Calculations on YCl (yttrium monochloride) (R$\bar{3}$m) with DFT-r2SCAN yield a volume of 28.8 Å³/atom.